{"formula": "Cd2MgSSe2", "sg": "I-4m2", "xc": "PBE0", "calculated band-gap energy [eV]": 2.91}
{"formula": "LaYLu₂O₆", "sg": "P3̄m1, trigonal", "xc": "PBEsol", "average electron effective mass [m_e]": 0.44}